With DD-r²SCAN, we obtain for a defect pair of a Ga-on-Zn antisite and a Zn-on-Ga antisite in IGZO (InGaZnO₄) (space group P2/m) (cation-ordered structure, total magnetic moment 1 μB for q = +1 and 0 μB for q = 0, metastable configuration at q = 0) a total mass-weighted distortion ΔQ (+1/0) of 3.06 amu^½ Å and a maximum atomic displacement between charge states +1 and 0 of 0.17 Å.

Calculations on Be on C's site next to O on C's site in C (space group Fd-3m) (net spin 1 μB at charge +1 and 0 μB at charge 0) with HISS yield a total mass-weighted distortion ΔQ (+1/0) of 0.51 amu^½ Å and a maximum atomic displacement between charge states +1 and 0 of 0.11 Å.

With DD-r²SCAN, we obtain for a defect pair of N on a lattice site and C in an interstitial position in diamond cubic silicon (space group Fd3̄m) (net magnetization 1 μB (q = 0), 0 μB (q = -1)) a total mass-weighted distortion ΔQ (0/-1) of 1.22 amu^½ Å and a maximum atomic displacement between charge states 0 and -1 of 0.17 Å.

Calculations on O_i near the a-Al₂O₃/a-InGa₃Zn₂O₈ interface (d = 4.4 Å into a-InGa₃Zn₂O₈ (interface 1), coordination 1 In + 2 O for charge +2 and 1 Ga + 1 In + 1 Zn for charge -2) with hybrid DFT (HSE06) (remark: one site in one model; the defect moves or rebonds away from this site; its depth differs with its charge; this method missed its lab check; includes rebonding) yield a mass-weighted distortion ΔQ (0/-2) of 15.0 amu^½ Å.

Calculations on a Br dopant on an O site in bixbyite indium(III) oxide (net magnetization 1 μB (q = +2), 0 μB (q = +1)) with HISS yield a total mass-weighted distortion ΔQ (+2/+1) of 5.09 amu^½ Å and a maximum atomic displacement between charge states +2 and +1 of 0.31 Å.

With DFT (r2SCAN), we obtain for a Pd dopant on a Ga site in zinc-blende gallium phosphide (net magnetization 2 μB (q = -1), 1 μB (q = -2)) (remark: the spin is unsure) a total mass-weighted distortion ΔQ (-1/-2) of 2.18 amu^½ Å and a maximum atomic displacement between charge states -1 and -2 of 0.09 Å.

With HISS, we obtain for a defect pair of a W dopant on a Hf site and a vacant O site in monoclinic hafnia (3-fold Hf-coordinated O site, mean distance 2.08 Å, total magnetic moment 3 μB for q = -1 and 2 μB for q = -2) (remark: the spin is unsure) a total mass-weighted distortion ΔQ (-1/-2) of 3.16 amu^½ Å and a maximum atomic displacement between charge states -1 and -2 of 0.19 Å.

With DFT (r2SCAN), we obtain for a C dopant on an O site in monoclinic zirconium dioxide (space group P2₁/c) (3-fold Zr-coordinated O site, mean distance 2.09 Å, total magnetic moment 0 μB for q = +4 and 1 μB for q = +3) (remark: it has rearranged away from the named sites) a total mass-weighted distortion ΔQ (+4/+3) of 2.15 amu^½ Å and a maximum atomic displacement between charge states +4 and +3 of 0.18 Å.

Calculations on a defect pair of a vacant Ge site and a vacant Ge site in zinc-blende SiGe (space group F4̄3m) (chemically ordered alloy, total spin moment of 0 μ_B in the 0 charge state and 1 μ_B in the -1 charge state) with DD-r²SCAN (remark: the same atoms are lower as another defect; the spin is unsure; may be a broken-symmetry spin state) yield a total mass-weighted distortion ΔQ (0/-1) of 2.39 amu^½ Å and a maximum atomic displacement between charge states 0 and -1 of 0.30 Å.

With DD-r²SCAN, we obtain for a defect pair of a B dopant on a Si site and a vacant N site in beta-silicon nitride (3-fold Si-coordinated N site, mean distance 1.73 Å, total magnetic moment 0 μB for q = +2 and 1 μB for q = +1) (remark: one charge is never the lowest (negative U)) a total mass-weighted distortion ΔQ (+2/+1) of 3.94 amu^½ Å and a maximum atomic displacement between charge states +2 and +1 of 0.50 Å.

Calculations on an Al vacancy near the interface of pseudomorphic Al₀.₂₅Ga₀.₇₅N on GaN(0001) (in Al₀.₂₅Ga₀.₇₅N, 4.2 Å from interface 1 (GaN (0001), Ga face, against Al₀.₂₅Ga₀.₇₅N), 4 N first neighbours) with hybrid DFT (HSE06) (remark: one site in one model; the defect moves or rebonds away from this site; this method missed its lab check; includes rebonding) yield a mass-weighted distortion ΔQ (+2/0) of 11.5 amu^½ Å.

Calculations on Fe on Si's site in 3C-SiC (space group F-43m) (net spin 3 μB at charge +1 and 4 μB at charge 0) with hybrid DFT (HSE06) yield a total mass-weighted distortion ΔQ (+1/0) of 0.73 amu^½ Å and a maximum atomic displacement between charge states +1 and 0 of 0.05 Å.

With DFT (r2SCAN), we obtain for a Cr dopant on a La site in hexagonal lanthana (net magnetization 1 μB (q = +2), 2 μB (q = +1)) a total mass-weighted distortion ΔQ (+2/+1) of 2.63 amu^½ Å and a maximum atomic displacement between charge states +2 and +1 of 0.16 Å.

Calculations on H interstitial near the o-HfO₂(100)/a-SiO₂ interface (1.5 Å from interface 2 in a-SiO₂, bonded to 1 O for q = +1 and to 1 Hf + 1 Si for q = -1) with hybrid DFT (HSE06) (remark: one site in one model; its depth differs with its charge; this method missed its lab check; includes rebonding) yield a mass-weighted distortion ΔQ (+1/-1) of 10.5 amu^½ Å.

With DD-r²SCAN, we obtain for Mg on Si's site next to P on Si's site in alpha-quartz SiO2 (space group P3221) (net spin 1 μB at charge 0 and 0 μB at charge -1) a total mass-weighted distortion ΔQ (0/-1) of 2.69 amu^½ Å and a maximum atomic displacement between charge states 0 and -1 of 0.22 Å.

Calculations on a N dopant on an O site in anatase titanium dioxide (net magnetization 1 μB (q = +2), 0 μB (q = +1), metastable geometry for q = +1) with hybrid DFT (HSE06) (remark: one charge is never the lowest (negative U); it has rearranged away from the named sites) yield a total mass-weighted distortion ΔQ (+2/+1) of 4.22 amu^½ Å and a maximum atomic displacement between charge states +2 and +1 of 0.63 Å.